[LAK on r2SCAN geometries] InGaZnO4 (amorphous, quench rate = 270 K/ps), Ga atom (neighbours O at 1.82, 1.82 and 1.83 Å; nearest metal Zn at 2.75 Å; 2.15 Å from the defect) with the most spin in its sphere at an O vacancy (charge +1; the missing O was bonded to 1 In, 1 Ga and 1 Zn; nearest metals Zn at 1.7 Å, Ga at 2.1 Å, In at 2.5 Å, Ga at 3.2 Å and Ga at 3.5 Å) (remark: a learned potential made the glass; this form is never the stable one in HSE06): s-like net spin within the atom's PAW radius = 0.056 electrons, p-orbital spin population in the atom's PAW sphere = 0.087 electrons, d component of the site-projected spin magnetisation (PAW sphere) = 0.014 electrons